Q: What does optB88-vdW//rev-vdW-DF2 give for the reaction CHC(O)CCHO* → CC(O)CCHO* + H* on Ir(100) (remark: not checked against measurements)?
A: The reaction energy relative to isolated adsorbed species, without coadsorbate interactions is 0.36 eV.

Q: What does RPBE//r²SCAN+rVV10 give for the reaction O-H* + O-GaMe2* → (O)2GaMe* + CH4 (later ligand exchange; following O-H* + GaMe3 → O-GaMe2* + CH4; the grafted Ga is bonded to one O and one OH of the surface) on hydroxylated α-Al2O3(0001) surface (15.3 bridging OH nm⁻²) (1.37 nm² cell) (remark: not checked against measurements)?
A: The energy of reaction to the separated products, best of the sites examined is -1.13 eV.

Q: What does rev-vdW-DF2 give for the reaction Al(CH3CH(CH2)CH3)2(dmap)* → Al(CH3CH(CH2)CH3)2* + dmap* on Al/Cu-terminated θ-CuAl2(101) (dmap: 1-dimethylamino-2-propoxide) (remark: this method puts whole depositions too far uphill)?
A: The reaction energy relative to isolated adsorbed species, without coadsorbate interactions is 0.05 eV.

Q: What does r²SCAN+rVV10 give for the reaction WCl4* → WCl3* + Cl* (further dissociation; following WCl5 → WCl4* + Cl*; the grafted W is bonded to four Al of the surface) on bare Al(111) (1.10 nm² cell) (remark: not checked against measurements)?
A: The reaction energy is 0.60 eV and the ΔE_rxn, product at the best site found is 0.25 eV.